First-principles data

Q: What does PBE+D3(BJ) give for Cl at the Se position (site 1 of 3) in ordered W0.75Mo0.25S1.25Se0.75 (P3m1) (1 of 9 replaced) (remark: doubtful)?
A: The total magnetization of the cell is 0.187 μB and the highest spin magnetic moment among all atomic sites is 0.029 μB.

Task: estimate the PBE+D3(BJ) result for C at the Ga position (site 4 of 4) in ordered GaSe0.75S0.25 (P3m1) (+2% biaxial strain in the (0001) plane, 1/16 doping) (remark: doubtful: the moment doesn't fit the electron count, so bands are partly filled on this k-mesh).
Answer: total magnetization of the cell 0.556 μB and highest spin magnetic moment among all atomic sites 0.060 μB